Calculated properties

| Crystal | Symmetry | System | Theory | Remark | Result |
|---|---|---|---|---|---|
| w-AlN | - | molybdenum incorporated on the aluminum sublattice, charge -1, 4 unpaired electrons, no free-carrier scattering, 1e20 defects/cm³, averaged over directions | PBEsol (partly with r2SCAN force constants) + T-matrix and Boltzmann transport | the same calculation in r2SCAN missed its lab check on dopants that give free carriers; leaves out scattering by the defect's spin or reorientation; rough, as an atom is too loosely held to be harmonic; rough, as its distortion may be an artifact of one k-point | κ_L (300 K, defect mass perturbation only) 144 W/(m K) |
| ZnInGaO4 | R3m | iron incorporated on the gallium sublattice, ordered model, neutral, 5 unpaired electrons, 1e20 defects/cm³ | HSE06 (partly with r2SCAN force constants) + T-matrix and Boltzmann transport | the same calculation in r2SCAN missed its lab check; leaves out scattering by the defect's spin or reorientation; the real, disordered material conducts heat much less well | lattice thermal conductivity along the c axis at 300 K 17.7 W/(m K) |
| 3C-SiC | F-43m | Pt on Si's site, charge +1, 1 unpaired electron, no free-carrier scattering, 1e20 defects/cm³ | r2SCAN + T-matrix and Boltzmann transport | this method missed its lab check on dopants that give free carriers; the defect's scattering is probably a little low; leaves out scattering by the defect's spin or reorientation; rough, as its electronic state depends on the k-points; sensitive to a small gap between the defect's levels | κ_L (300 K, boundary MFP 20 nm) 27.1 W/(m K); κ_L (300 K, boundary MFP 100 nm) 52.1 W/(m K); κ_L (300 K, boundary MFP 1000 nm) 69.2 W/(m K) |
| alpha-GaN | - | nickel at an interstitial site, neutral, 1e20 defects/cm³, averaged over directions | PBEsol (partly with r2SCAN force constants) + T-matrix and Boltzmann transport | the same calculation in r2SCAN missed its lab check; rough, as an atom is too loosely held to be harmonic | κ_L (300 K, boundary MFP 20 nm) 15.4 W/(m K); κ_L (300 K, boundary MFP 100 nm) 31.6 W/(m K); κ_L (300 K, boundary MFP 1000 nm) 51.7 W/(m K) |
| corundum (Al2O3) | - | nickel at an interstitial site, neutral, averaged over directions | PBEsol (partly with r2SCAN force constants) + T-matrix and Boltzmann transport | the same calculation in r2SCAN missed its lab check | lattice heat conductivity for 1 × 10¹⁷ defects per cubic centimetre at 300 K 36.4 W/(m K); lattice thermal conductivity κ_L (300 K, 1e18 defects/cm³) 36.2 W/(m K); lattice thermal conductivity κ_l (300 K, 1e19 defects/cm³) 34.0 W/(m K); 300 K lattice thermal conductivity at a defect density of 1E20 cm-3 24.1 W/(m K); lattice thermal conductivity (LTC) with 1 × 10^21 defects/cm^3 at T = 300 K 9.61 W/(m K) |
| B3 AlSb | - | copper at an interstitial site, charge +1, no free-carrier scattering | PBEsol (partly with r2SCAN force constants) + T-matrix and Boltzmann transport | the same calculation in r2SCAN missed its lab check on dopants that give free carriers; the defect's scattering is probably a little low; rough, as an atom is too loosely held to be harmonic | lattice heat conductivity for 1 × 10¹⁷ defects per cubic centimetre at 300 K 40.7 W/(m K); lattice thermal conductivity κ_L (300 K, 1e18 defects/cm³) 40.3 W/(m K); lattice thermal conductivity κ_l (300 K, 1e19 defects/cm³) 37.1 W/(m K); 300 K lattice thermal conductivity at a defect density of 1E20 cm-3 24.2 W/(m K); lattice thermal conductivity (LTC) with 1 × 10^21 defects/cm^3 at T = 300 K 10.2 W/(m K) |
| sphalerite ZnTe | - | silicon incorporated on the tellurium sublattice, charge -2, no free-carrier scattering, 1e20 defects/cm³ | r2SCAN + T-matrix and Boltzmann transport | this method missed its lab check on dopants that give free carriers; the change in the bonds probably reaches beyond the atoms calculated | κ_L (300 K, defect mass perturbation only) 15.3 W/(m K) |
| C | Fd-3m | interstitial Ni, charge +1, 1 unpaired electron, no free-carrier scattering, 1e20 defects/cm³ | r2SCAN + T-matrix and Boltzmann transport | this method missed its lab check on dopants that give free carriers; leaves out scattering by the defect's spin or reorientation; may not be converged in the phonon mesh; rough, as its electronic state depends on the k-points; rough, as an atom is too loosely held to be harmonic | κ_L (300 K, boundary MFP 20 nm) 54.4 W/(m K); κ_L (300 K, boundary MFP 100 nm) 119 W/(m K); κ_L (300 K, boundary MFP 1000 nm) 179 W/(m K) |